Simulation summary

- orthorhombic CsMg2Sn2As3 in Pmmm: DFT-PBEsol average DOS within approximately ±0.2 eV of the Fermi level 0.179 states/eV per atom